Simulation summary

According to LDA, a 2D form of ordered Hf0.8Zr0.2Se2 [C2/m] (1 layer) has an electron affinity (EA) of 5.29 eV. At the PBEsol level, MgHf5Ir6 [Immm] shows a lowest zone-center optical phonon frequency (negative if imaginary) of 46.71 cm^-1. At the PBEsol+DMFT level, Be_Mn in CrB-type MnB (1 in 12) shows a highest long-lived on-site d-electron moment in the paramagnetic (PM) phase of 1.457 μ_B and a largest instantaneous d-electron local moment of 2.309 μ_B. According to BLYP, a (100)-oriented Ti3C surface [Immm] (9.1 Å film) (remark: doubtful: it includes the strain energy of another functional's geometry) has a surface energy γ of 2.14 J m-2. According to WC, SrSnF6 [Immm] has a computed energy gap of 5.63 eV. According to TM, a (110)-oriented MgYPt2 surface [P4/mmm] (7.3 Å film) has a work function of 3.83 eV. At the r²SCAN level, Sb_Sn in SnGe9Si2 [P-4m2] (1 in 4) (remark: doubtful) shows an energy of substitution of 0.62 eV. At the PBEsol+D3 level, the (010) surface of InAl4As3Sb2 [Imm2] (8.4 Å film) shows an ionization energy of 4.82 eV. At the HSE06 level, a (10-10)-oriented Nb2ZnAl3 surface [P63/mmc] (13.3 Å film) shows a computed energy gap of 0.00 eV. At the LDA level, a 2D form of VP2S6 [R3] (2 layers) shows a largest atomic spin magnetic moment of 1.085 μ_B. According to HSE06, Te substituting for Cu in Cu2HgSiS4 [Pmn21] (1 in 8) has a computed maximum bandgap in the neighbourhood of the Fermi energy of 1.859 eV and a computed gap between the highest occupied and lowest unoccupied levels of 0.000 eV. At the rVV10+SOC level, a 2D form of NpI3 [Cmcm] (1 layer) shows a largest atomic spin magnetic moment of 3.711 μ_B. At the sX-LDA level, a (010)-oriented SrMgH4 surface [Cmc21] (19.9 Å film) shows an ionization energy of 5.35 eV. At the PBEsol level, a (110)-oriented MgHfZn2 surface [Fm-3m] (6.9 Å film) shows a density of electronic states g(E) within roughly 0.2 eV on either side of the Fermi level of 0.547 states/eV per atom. At the HSE06+D3 level, a 2D form of Zr3S3Se2Te [Cm] (1 layer) shows a mean distance to the closest neighbouring atom of 2.611 Å, a vertical distance between the top and bottom atoms of 3.550 Å, a lattice parameter along the a axis of 3.756 Å and a b of 19.47 Å. At the r²SCAN level, neutral v_Te in Hg4ZnSeTe4 [I-4] (30-atom cell) shows a largest atomic shift in the host crystal of 2.485 Å.